DFT-PBEsol gives monoclinic ordered Zr0.75Ti0.25Si (Pm) (uniaxial [010] strain of -2%) a V/N of 17 Å³/atom.